DFT results

Formula; Symmetry; Case; measured; Functional; Remark; Transition level above valence band (-1/-2) [eV]; Pressure coefficient of the transition level's height above the valence band (-1/-2) [meV/GPa]; Pressure coefficient of the transition level's depth below the conduction band (-1/-2) [meV/GPa]
diamond cubic Si; Fd-3m; point defect Ni_{Si}, most stable geometry for each charge state; Si (Fd-3m): defect level above the valence band = 0.7 eV (for Ni, double acceptor, second ionization); DD-r2SCAN; the spin is unsure; 1.02; 10; -26